Computed values

The reaction Al* + 3 F* + 2 CH4(g) → Al vacancy + AlF(CH3)2(g) + 2 HF(g) at a top Al atom (originally bonded to 2 O and 2 F) on amorphous Al$_2$O$_3$ film surface carrying 7.2 fluorine atoms per nm² (1.11 nm² cell) was studied in HSE06-D3(BJ)//r2SCAN+rVV10 (remark: r2SCAN+rVV10 missed its lab check on which materials etch; one patch of a glass that a learned potential made; the surface is metastable, as it has a lower form), where its net reaction energy per atom removed equals 6.75 eV. The etch reaction ZnO(s) + 2 CH3SH(g) → Zn(SCH3)2(g) + H2O(g) of bulk solid phase of ZnO [P63mc] was studied in RPBE//r2SCAN+rVV10 (remark: only r2SCAN+rVV10 has a lab check's verdict), where its net reaction energy per atom removed equals 0.01 eV. Within r2SCAN+rVV10, the reaction Li* + F* + Si(CH3)3(OCH3)(g) → Li vacancy + Li(OCH3)(g) + SiF(CH3)3(g) at a top Li atom (originally bonded to 5 F) on LiF(100) slab (1.18 nm² cell) (remark: this method missed its lab check on which materials etch) is found to have a net reaction energy per atom removed of 4.36 eV. The reaction Al* + 3 F* + 3 Hacac(g) → Al(acac)3(g) + 3 HF(g) at the added Al atom (originally bonded to 5 F) on α-AlF$_3$(01$\bar{1}$2) decorated with a single added AlF$_3$ unit (1.92 nm² cell) was studied in HSE06-D3(BJ)//r2SCAN+rVV10 (remark: r2SCAN+rVV10 missed its lab check on which materials etch), where its net reaction energy per atom removed equals 2.02 eV. Within r2SCAN+rVV10, the reaction Zr* + 4 F* + PMe3(g) → ZrF4(PMe3)(g) at the added Zr atom (originally bonded to 6 F) on β-ZrF$_4$(100) slab with one ZrF$_4$ unit added (1.54 nm² cell) (remark: not checked against measurements) is found to have a net reaction energy per atom removed of 1.12 eV. Within ωB97M-V//r2SCAN+rVV10, the etch reaction 1/2 In2O3(s) + 3 CH3SH(g) → In(SCH3)3(g) + 1.5 H2O(g) of bulk In2O3 [Ia-3] (remark: only r2SCAN+rVV10 has a lab check's verdict) is found to have a net reaction energy per atom removed of 0.77 eV. Within rev-vdW-DF2//r2SCAN+rVV10, the reaction Zr* + 4 F* + 2 Al(CH3)3(g) → ZrF2(CH3)2(g) + 2 AlF(CH3)2(g) at the added Zr atom (originally bonded to 6 F) on β-ZrF$_4$(100) slab with one ZrF$_4$ unit added (1.54 nm² cell) (remark: r2SCAN+rVV10 missed its lab check on which materials etch) is found to have a net reaction energy per atom removed of 1.90 eV. The reaction Hf* + 4 Cl* + H2(g) → Hf vacancy + HfHCl3(g) + HCl(g) at a top Hf atom (originally bonded to 4 O and 3 Cl) on chlorinated m-HfO$_2$($\bar{1}$11) with 9.2 Cl/nm² (1.31 nm² cell) was studied in ωB97M-V//r2SCAN+rVV10 (remark: r2SCAN+rVV10 missed its lab check on which materials etch; includes the strain of a crowded layer; may include a rearrangement of the surface), where its net reaction energy per atom removed equals 3.66 eV. Within r2SCAN+rVV10, the reaction Co* + 2 Cl* + CH4(g) → CoCl(CH3)(g) + HCl(g) at the added Co atom (originally bonded to 4 Cl) on CoCl2(10-14) with one added CoCl2 unit (1.49 nm² cell) (remark: this method missed its lab check on which materials etch) is found to have a net reaction energy per atom removed of 3.37 eV. Within r2SCAN+rVV10, the reaction In* + 3 F* + 2 Si(CH3)3(OCH3)(g) → In vacancy + InF(OCH3)2(g) + 2 SiF(CH3)3(g) at a top In atom (originally bonded to 6 F) on InF$_3$(01$\bar{1}$2) slab (1.17 nm² cell) (remark: this method missed its lab check on which materials etch) is found to have a net reaction energy per atom removed of 4.60 eV. The reaction Zn* + 2 Cl* + CO(g) → Zn vacancy + ZnCl2(CO)(g) at a top Zn atom (originally bonded to 4 Cl) on (100) surface of δ-ZnCl$_2$ (1.82 nm² cell) was studied in RPBE//r2SCAN+rVV10 (remark: not checked against measurements), where its net reaction energy per atom removed equals 1.16 eV. The reaction La* + 3 F* + 3 SiH4(g) → La vacancy + LaH3(g) + 3 SiH3F(g) at a top La atom (originally bonded to 9 F) on LaF$_3$(0001) slab (1.33 nm² cell) was studied in HSE06-D3(BJ)//r2SCAN+rVV10 (remark: r2SCAN+rVV10 missed its lab check on which materials etch), where its net reaction energy per atom removed equals 10.00 eV.